formula  space group  theory  result
Sr<sub>2</sub>AsCl  R-3m  PBEsol+D3  volume per atom 29.6 Å³/atom
Pt<sub>6</sub>InGe  I-42m  DFT-HSE06  E<sub>form</sub> -0.47 eV/atom